DFT results

Tl4(CO3)ICl [Pmm2, orthorhombic]
functional: r²SCAN+rVV10
mass density: 7.13 g/cm³
cohesive energy (E_coh): 3.93 eV per atom

NiV3S6 [C2/m, monoclinic]
functional: r2SCAN
cell volume per atom: 16.7 A^3/atom